DFT (r2SCAN) predicts that Ga₂SbP (I4̄2d) (at 600 K) has a frequency ω at which the normalized cumulative κ_L of 100 nm grains reaches 50% of 62 cm^-1 and a frequency ω at which the normalized cumulative κ_L of 100 nm grains reaches 90% of 143 cm^-1. r2SCAN+U and HSE06 gives GaCrF₆ (R3̄) a frequency ω of the strongest infrared-active mode of 555 cm^-1, an absolute infrared intensity of the most intense band of 1137 km/mol, a total IR intensity of 2685 km/mol and a highest infrared-active longitudinal optical mode frequency of 696 cm^-1. r2SCAN+rVV10 predicts that SrCaMgSbAs (Cmc2₁) has a √⟨u_a²⟩ of Mg at 298 K of 0.094 Å, an rms displacement of Mg along the b axis at 298 K of 0.107 Å, an rms displacement of Mg along c at 298 K of 0.115 Å, a √⟨u_a²⟩ of Sb at 298 K of 0.087 Å, an rms displacement of Sb along the b axis at 298 K of 0.094 Å and an rms displacement of Sb along c at 298 K of 0.111 Å. r2SCAN+U gives Y₃MoO₆ (R3̄) a net magnetic moment μ of 0.00 μB/atom. r2SCAN+U predicts that CaCoGe2O6 (C2/c) has a frequency-pressure slope of the highest phonon mode of 3.3 cm-1/GPa, a Gruneisen parameter of the highest phonon mode of 0.41, a minimum Grüneisen coefficient of vibrational modes with wavenumbers of at least 50 cm-1 of 0.0 and an elastic bulk modulus of 105 GPa. DFT (r2SCAN) predicts that ZnBeGe₂N₄ (I4̄) has a peak electromechanical coupling k² of the shear thickness mode of 0.2 %, a highest e_31,f under substrate clamping of 0.19 C/m2 and a highest figure of merit for piezoelectric energy harvesting of 0.4 GPa. r2SCAN+U gives CsMnGa₂(PO₄)₃·2H₂O (C2/c) a mean vibrational wavenumber of the Cs sublattice of 63 cm^-1, a mean vibrational wavenumber of the Mn sublattice of 191 cm^-1, a mean vibrational wavenumber of the Ga sublattice of 246 cm^-1, a mean vibrational wavenumber of the H sublattice of 1687 cm^-1, a mean vibrational wavenumber of the P sublattice of 647 cm^-1 and a mean vibrational wavenumber of the O sublattice of 498 cm^-1. DFT (r2SCAN) predicts that Ba₂Mg₃Si₄ (C2/m) has a √⟨u_a²⟩ of Ba at 298 K of 0.094 Å, an rms displacement of Ba along the b axis at 298 K of 0.089 Å, an rms displacement of Ba along c at 298 K of 0.088 Å, a √⟨u_a²⟩ of Mg at 298 K of 0.096 Å, an rms displacement of Mg along the b axis at 298 K of 0.097 Å and an rms displacement of Mg along c at 298 K of 0.100 Å.